First-principles data

Q: What does HSE06+SOC give for GaAs0.3125Sb0.6875/In0.25Al0.75Sb on GaSb(001)?
A: The conduction-band edge of the second layer above that of the first layer is 0.780 eV, the valence-band edge of the first layer above that of the second layer is 0.182 eV, the theoretical band gap of the first layer is 0.300 eV and the theoretical band gap of the second layer is 1.262 eV.

Q: What does a dielectric-dependent hybrid+SOC give for SrHf0.25Ti0.75O3/BaTiO3 on BaTiO3(001) (remark: this method failed a lab check: barrier for electrons)?
A: The conduction-band edge of the second layer above that of the first layer is -0.241 eV.

Task: estimate the HSE06+SOC result for the In$_{0.5}$Al$_{0.5}$As$_{0.875}$P$_{0.125}$/In$_{0.8125}$Ga$_{0.1875}$As$_{0.6875}$P$_{0.3125}$ interface grown on InP(001).
Answer: conduction-band edge of the second layer above that of the first layer -0.538 eV, valence-band edge of the first layer above that of the second layer -0.239 eV, theoretical band gap of the first layer 1.506 eV and theoretical band gap of the second layer 0.728 eV

Q: What does HSE06+SOC give for the In$_{0.5}$Al$_{0.25}$Ga$_{0.25}$As/Ga$_{0.1875}$In$_{0.8125}$As interface grown on InP(001)?
A: The conduction-band edge of the second layer above that of the first layer is -0.367 eV, the valence-band edge of the first layer above that of the second layer is -0.225 eV, the theoretical band gap of the first layer is 1.013 eV and the theoretical band gap of the second layer is 0.421 eV.

Q: What does HSE06+SOC give for Hg0.375Zn0.625Se/Hg0.4375Mg0.5625Se on InP(001)?
A: The conduction-band edge of the second layer above that of the first layer is 0.118 eV, the valence-band edge of the first layer above that of the second layer is 0.322 eV, the theoretical band gap of the first layer is 1.094 eV and the theoretical band gap of the second layer is 1.535 eV.

Task: estimate the HSE06+SOC result for the Al$_{0.125}$In$_{0.875}$As/AlSb$_{0.8125}$As$_{0.1875}$ interface grown on GaSb(001).
Answer: conduction-band edge of the second layer above that of the first layer 1.128 eV, valence-band edge of the first layer above that of the second layer -0.136 eV, theoretical band gap of the first layer 0.448 eV and theoretical band gap of the second layer 1.441 eV

Q: What does HSE06+SOC give for the InAs/Ga$_{0.9375}$In$_{0.0625}$Sb interface grown on GaSb(001)?
A: The conduction-band edge of the second layer above that of the first layer is 0.824 eV, the valence-band edge of the first layer above that of the second layer is -0.587 eV, the theoretical band gap of the first layer is 0.263 eV and the theoretical band gap of the second layer is 0.499 eV.

Task: estimate the a dielectric-dependent hybrid+SOC result for the β-Al$_{1.25}$In$_{0.25}$Ga$_{0.5}$O$_3$/β-AlGaO$_3$ interface grown on β-Ga$_2$O$_3$(001).
Answer: conduction-band edge of the second layer above that of the first layer 0.226 eV, theoretical band gap of the first layer 5.923 eV and theoretical band gap of the second layer 6.044 eV

Task: estimate the HSE06+SOC result for GaAs/In0.1875Al0.625Ga0.1875P on GaAs(110).
Answer: conduction-band edge of the second layer above that of the first layer 0.076 eV, valence-band edge of the first layer above that of the second layer 0.741 eV, theoretical band gap of the first layer 1.304 eV and theoretical band gap of the second layer 2.122 eV

Q: What does HSE06+SOC give for Hg0.5625Zn0.4375S0.3125Te0.6875/Hg0.0625Cd0.9375Se on CdSe(001)?
A: The conduction-band edge of the second layer above that of the first layer is -0.027 eV, the valence-band edge of the first layer above that of the second layer is 0.742 eV, the theoretical band gap of the first layer is 0.547 eV and the theoretical band gap of the second layer is 1.262 eV.

Task: estimate the a dielectric-dependent hybrid+SOC result for β-Al0.75In0.5Ga0.75O3/β-AlIn0.5Ga0.5O3 on β-Ga2O3(−201).
Answer: conduction-band edge of the second layer above that of the first layer 0.092 eV, theoretical band gap of the first layer 4.969 eV and theoretical band gap of the second layer 5.128 eV

Task: estimate the HSE06+SOC result for the Al$_{0.3125}$Ga$_{0.6875}$As$_{0.125}$Sb$_{0.875}$/Ga$_{0.3125}$In$_{0.6875}$As interface grown on Al$_{0.0625}$Ga$_{0.9375}$Sb(001).
Answer: conduction-band edge of the second layer above that of the first layer -1.002 eV, valence-band edge of the first layer above that of the second layer 0.295 eV, theoretical band gap of the first layer 0.863 eV and theoretical band gap of the second layer 0.155 eV

Task: estimate the HSE06+SOC result for the Ga$_{0.125}$Al$_{0.875}$As/Ga$_{0.625}$In$_{0.375}$P interface grown on GaAs(001).
Answer: conduction-band edge of the second layer above that of the first layer 0.042 eV, valence-band edge of the first layer above that of the second layer -0.056 eV, theoretical band gap of the first layer 1.965 eV and theoretical band gap of the second layer 1.951 eV

Q: What does HSE06+SOC give for the Si$_{0.84375}$Ge$_{0.09375}$Sn$_{0.0625}$/Si interface grown on Si$_{0.75}$Ge$_{0.25}$(110)?
A: The conduction-band edge of the second layer above that of the first layer is -0.052 eV, the valence-band edge of the first layer above that of the second layer is 0.228 eV, the theoretical band gap of the first layer is 0.876 eV and the theoretical band gap of the second layer is 1.052 eV.

Task: estimate the a dielectric-dependent hybrid+SOC result for the PbGe$_{0.75}$Ti$_{0.25}$O$_3$/Y$_{0.5}$La$_{0.5}$GaO$_3$ interface grown on SrTiO$_3$(001) (remark: this method failed a lab check: barrier for electrons).
Answer: conduction-band edge of the second layer above that of the first layer 2.059 eV

Q: What does HSE06+SOC give for the Mg$_{0.8125}$Hg$_{0.1875}$S/AlP$_{0.75}$As$_{0.25}$ interface grown on Ge(110) (remark: this method failed a lab check: barrier for electrons)?
A: The conduction-band edge of the second layer above that of the first layer is 0.112 eV.

Task: estimate the a dielectric-dependent hybrid+SOC result for the Ca$_{0.5}$Ba$_{0.5}$SnO$_3$/Bi$_{0.5}$Y$_{0.5}$ScO$_3$ interface grown on GdScO$_3$(001) (remark: this method failed a lab check: barrier for electrons).
Answer: conduction-band edge of the second layer above that of the first layer 1.736 eV

Q: What does HSE06+SOC give for the Mg$_{0.1875}$Zn$_{0.8125}$Te/GaSb interface grown on GaSb(110) (remark: this method failed a lab check: barrier for electrons)?
A: The conduction-band edge of the second layer above that of the first layer is -0.594 eV.

Task: estimate the HSE06+SOC result for AlAs/In0.5Al0.5P on GaAs(001).
Answer: conduction-band edge of the second layer above that of the first layer 0.010 eV, valence-band edge of the first layer above that of the second layer 0.218 eV, theoretical band gap of the first layer 1.971 eV and theoretical band gap of the second layer 2.199 eV

Task: estimate the a dielectric-dependent hybrid+SOC result for the Ba$_{0.5}$Pb$_{0.5}$Zr$_{0.5}$Sn$_{0.5}$O$_3$/LaLuO$_3$ interface grown on Ba$_{0.5}$Pb$_{0.5}$Zr$_{0.5}$Sn$_{0.5}$O$_3$(001) (remark: this method failed a lab check: barrier for electrons).
Answer: conduction-band edge of the second layer above that of the first layer 2.284 eV

Q: What does HSE06+SOC give for the Hg$_{0.1875}$Zn$_{0.8125}$S$_{0.75}$Te$_{0.25}$/GaAs interface grown on GaAs(110) (remark: this method failed a lab check: barrier for electrons)?
A: The conduction-band edge of the second layer above that of the first layer is 0.257 eV.

Q: What does HSE06+SOC give for the Al$_{0.0625}$In$_{0.9375}$As/In$_{0.1875}$Al$_{0.0625}$Ga$_{0.75}$Sb interface grown on GaSb(001)?
A: The conduction-band edge of the second layer above that of the first layer is 0.780 eV, the valence-band edge of the first layer above that of the second layer is -0.624 eV, the theoretical band gap of the first layer is 0.359 eV and the theoretical band gap of the second layer is 0.514 eV.

Task: estimate the HSE06+SOC result for the Al$_{0.25}$Ga$_{0.75}$As$_{0.125}$Sb$_{0.875}$/In$_{0.8125}$Ga$_{0.1875}$As$_{0.625}$Sb$_{0.375}$ interface grown on GaSb(001).
Answer: conduction-band edge of the second layer above that of the first layer -0.769 eV, valence-band edge of the first layer above that of the second layer 0.093 eV, theoretical band gap of the first layer 0.796 eV and theoretical band gap of the second layer 0.120 eV

Q: What does a dielectric-dependent hybrid+SOC give for NaTaO3/La0.5Bi0.5Al0.25Sc0.75O3 on SrTiO3(001) (remark: this method failed a lab check: barrier for electrons)?
A: The conduction-band edge of the second layer above that of the first layer is 0.206 eV.

Task: estimate the HSE06+SOC result for the In0.8125Al0.1875As0.5P0.5/Ga0.1875In0.8125P interface grown on Ga0.1875In0.8125P(110).
Answer: conduction-band edge of the second layer above that of the first layer -0.018 eV, valence-band edge of the first layer above that of the second layer 0.257 eV, theoretical band gap of the first layer 1.285 eV and theoretical band gap of the second layer 1.524 eV

Task: estimate the a dielectric-dependent hybrid+SOC result for the LaScO3/Pb0.5Ba0.5TiO3 interface grown on Pb0.5Ba0.5TiO3(001) (remark: this method failed a lab check: barrier for electrons).
Answer: conduction-band edge of the second layer above that of the first layer -2.873 eV

Q: What does HSE06+SOC give for the CdTe/Cd$_{0.625}$Hg$_{0.375}$Te interface grown on CdTe(110)?
A: The conduction-band edge of the second layer above that of the first layer is -0.469 eV, the valence-band edge of the first layer above that of the second layer is -0.194 eV, the theoretical band gap of the first layer is 1.266 eV and the theoretical band gap of the second layer is 0.603 eV.

Task: estimate the HSE06+SOC result for the InP$_{0.75}$As$_{0.25}$/Ga$_{0.625}$In$_{0.375}$As interface grown on InP(001).
Answer: conduction-band edge of the second layer above that of the first layer -0.184 eV, valence-band edge of the first layer above that of the second layer -0.308 eV, theoretical band gap of the first layer 1.094 eV and theoretical band gap of the second layer 0.602 eV

Q: What does HSE06+SOC give for the Al0.0625In0.9375As/InSb0.25As0.75 interface grown on Al0.0625In0.9375As(001)?
A: The conduction-band edge of the second layer above that of the first layer is -0.022 eV, the valence-band edge of the first layer above that of the second layer is -0.354 eV, the theoretical band gap of the first layer is 0.433 eV and the theoretical band gap of the second layer is 0.057 eV.

Task: estimate the HSE06+SOC result for the InP0.125As0.875/Ga0.4375Al0.5625Sb interface grown on Ga0.4375Al0.5625Sb(001).
Answer: conduction-band edge of the second layer above that of the first layer 1.274 eV, valence-band edge of the first layer above that of the second layer -0.329 eV, theoretical band gap of the first layer 0.294 eV and theoretical band gap of the second layer 1.239 eV

Task: estimate the a dielectric-dependent hybrid+SOC result for the Sr$_{0.5}$Pb$_{0.5}$Sn$_{0.5}$Ti$_{0.5}$O$_3$/KTaO$_3$ interface grown on KTaO$_3$(001) (remark: this method failed a lab check: barrier for electrons).
Answer: conduction-band edge of the second layer above that of the first layer -0.887 eV

Task: estimate the HSE06+SOC result for the CdSe0.375S0.625/Zn0.5625Hg0.4375Se interface grown on Zn0.5625Hg0.4375Se(001).
Answer: conduction-band edge of the second layer above that of the first layer -0.249 eV, valence-band edge of the first layer above that of the second layer -0.488 eV, theoretical band gap of the first layer 1.732 eV and theoretical band gap of the second layer 0.996 eV